Computed values

crystal, system, theory, remark, ΔE_sub of N relative to the most stable N state there [eV], ΔE(N_i) relative to the most stable N state there [eV]
N diffusion along the Σ13 (31-40)[0001] symmetric tilt grain boundary in hcp Ru, -, PBEsol, the same calculation in r2SCAN missed its lab check, 1.00, 0.00
N diffusion along the coincidence interface of Rh(111) with N-terminated TiN(111), "16:13 surface unit cells, twist angle 13.9°, in-plane strain in TiN of -0.4% and -0.4%", r2SCAN, this method missed its lab check; an idealized interface, 0.00, 0.10